Simulation summary

PBEsol ΔSCF on r2SCAN+rVV10 geometries run on α-cristobalite SiO2(101) slab carrying 4.9 OCH3 per nm² of surface, C atom (in C6H6N; bonded to 2 C and N) of reacted aniline (split into C7H9N (with CH3 from the slab, with no bond to the surface) and H (on O)), surface coverage 0.61 nm⁻² (remark: its lab check passed, but had no case like this; other products may be lower) finished: EB(C 1s) (adsorbate-free surface E_vac = 0, calibrated to one experimental line) = 290.36 eV
PBEsol ΔSCF on r2SCAN+rVV10 geometries run on surface-hydroxylated (0001) α-Al2O3 (areal density of bridging OH = 15.3 nm⁻²), C atom (in a molecule with no bond to the surface; bonded to 3 H and C) of intact adsorbed BuOH, surface coverage 0.73 nm⁻² finished: EB(C 1s) (adsorbate-free surface E_vac = 0, calibrated to one experimental line) = 289.67 eV
PBEsol ΔSCF on r2SCAN+rVV10 geometries run on bare anatase TiO2(101), C atom (in C9H21O3Ti; bonded to 3 H and C; one of 6 alike) of the adsorbed product of the step Ti(OiPr)4 → Ti(OiPr)3* + OiPr*, coverage 0.86 per nm² (remark: its lab check passed, but had no case like this; the product may have lower forms) finished: EB(C 1s) (adsorbate-free surface E_vac = 0, calibrated to one experimental line) = 290.28 eV
r2SCAN ΔSCF on r2SCAN+rVV10 geometries run on Ge(100)-(2×1):H with H–Ge–Ge–H dimers, C atom (in C2H5Zn; bonded to 2 H, C and Zn) of the adsorbed product of the step Ge-H* + ZnEt2 → Ge-ZnEt* + C2H6, surface coverage 0.78 nm⁻² (remark: its lab check passed, but had no case like this; the product may have lower forms) finished: EB(C 1s) (adsorbate-free surface E_vac = 0, calibrated to one experimental line) = 288.39 eV
PBEsol ΔSCF on r2SCAN+rVV10 geometries run on hydroxylated m-HfO2(-111) with terminal and bridging OH coverages of 2.3 and 2.3 nm⁻², C atom (in C6H14O3V; bonded to H, O and 2 C; one of 2 alike) of the adsorbed product of the step O-H* + VO(OiPr)3 → O-VO(OiPr)2* + iPrOH, surface coverage 0.76 nm⁻² (remark: its lab check passed, but had no case like this; the product may have lower forms) finished: EB(C 1s) (adsorbate-free surface E_vac = 0, calibrated to one experimental line) = 291.19 eV
HSE06 ΔSCF on r2SCAN+rVV10 geometries run on clean β-Si3N4(10-10) slab, C atom (in C5H7O2; bonded to H and 2 C) of reacted acetylacetone (enol) (split into C5H7O2 (on Si) and H (on N)), surface coverage 0.76 nm⁻² (remark: its lab check passed, but had no case like this; other products may be lower; less sure, as electrons probably drifted into a level that the hole pulls down) finished: EB(C 1s) (adsorbate-free surface E_vac = 0, calibrated to one experimental line) = 291.03 eV